Simulation summary

Within r2SCAN meta-GGA, Cu3Au-type Zr3In is found to have a mean Bader basin volume V_Bader of Zr of 20.2 Å³ and a mean Bader basin volume V_Bader of In of 28.6 Å³.